DFT results

Within PBEsol + SOC, OsScGe (No. 189) is found to have a superconducting temperature at other mu star (0.10) of 0.44 K and a superconducting temperature at other mu star (0.16) of 0.00 K.
AlScGe (No. 63) was studied in r2SCAN, where its superconducting temperature at other mu star (0.10) equals 0.28 K and its superconducting temperature at other mu star (0.16) equals 0.00 K.
ScY6Se8 (No. 225) was studied in r2SCAN, where its superconducting temperature at other mu star (0.10) equals 0.81 K and its superconducting temperature at other mu star (0.16) equals 0.14 K.
Sn5Te6 (R-3m) was studied in r2SCAN, where its superconducting temperature at other mu star (0.10) equals 1.1 K and its superconducting temperature at other mu star (0.16) equals 0.37 K.
Within r2SCAN, beta1-AlCu3 (No. 225) is found to have a superconducting temperature at other mu star (0.10) of 0.00 K and a superconducting temperature at other mu star (0.16) of 0.00 K.
Ta3B4 (No. 71) was studied in r2SCAN, where its superconducting temperature at other mu star (0.10) equals 0.81 K and its superconducting temperature at other mu star (0.16) equals 0.00 K.
LaPtAgAl2 (P4/nmm) was studied in r2SCAN, where its superconducting temperature at other mu star (0.10) equals 2.1 K and its superconducting temperature at other mu star (0.16) equals 0.82 K.
Within r2SCAN, HfTe4 (No. 124) is found to have a superconducting temperature at other mu star (0.10) of 0.00 K and a superconducting temperature at other mu star (0.16) of 0.00 K.